DFT results

| formula | system | functional | remark | electron affinity [eV] |
|---|---|---|---|---|
| GeSb$_{2}$Te$_{4}$ | freestanding sheet | rev-vdW-DF2 | doubtful | 4.93 |